compound, symmetry, system, observed, functional, remark, result
AlBP₂, C2/m, "point defect Ge_P (next to 1 B), x_Ge = 12.5%", -, PBEsol, -, lattice constant a 12.02 Å; unit-cell edge length b 3.326 Å; cell length c 6.349 Å; d_avg (doped site to nearest atom) 2.046 Å; atomic volume change ΔΩ/Ω0 0.864 %
(110)-oriented half-Heusler niobium iron antimonide surface, -, 6.3 Å thick, -, r2SCAN, doubtful, work function φ 4.13 eV
LaIn₃, Pm3̄m, -, -, revPBE, -, electronic density of states near the Fermi level (within about 0.2 eV) 0.512 states/eV per atom
(0001)-oriented β-moly disilicide surface, -, 13.1 Å thick, MoSi2 (I4/mmm): work function = 4.73 eV, HSE06, -, work function φ 4.09 eV